At the r²SCAN+U level, tetragonal Ba3MnO5 (I4/mcm) shows a density of 5.83 g/cm³ and an energy above competing phases of 52 meV/atom. At the DFT-r2SCAN level, SrZn2Ge2 (I4/mmm) shows a volume of 20 Å³/atom. According to DFT-r2SCAN, the (01-12) surface of Zr2O (P-3m1) has a surface energy of 1.7 J/m2. At the DFT-HSE06 level, orthorhombic Bi2SeS2 (Pnma) shows a calculated least direct gap of 1.94 eV, a calculated band gap with spin-orbit coupling of 1.36 eV, a density of 6.64 g/cm³ and an energy above competing phases of 6 meV/atom. According to DFT-r2SCAN, tetragonal CeGeO4 (I41/amd) has a bulk modulus of 162 GPa. According to DFT-r2SCAN, tetragonal MgZrGa2 (P4/mmm) has a ratio of the second-greatest to the greatest of the three principal plasma energies of 0.91, a share of sunlight that a flat surface absorbs of 43 %, a transmittance of daylight through a film 10 nm thick of 18 %, a plasmonic quality −ε1/ε2 at 633 nm of 0.00, a reflectance at 633 nm of 54 % and a contrast of the reflectance between polarisations at 633 nm of 0 points. At the r²SCAN+rVV10 level, triclinic Ba3SrCa2W2O12(1-10) (P1) shows a surface energy of 1.4 J/m2. At the r²SCAN, for the best-conducting or the mean polarisation level, monoclinic La4GeAsTe2 (P2/m) shows an energy of the lowest plasmon for the best-conducting or the mean polarisation of 0.85 eV.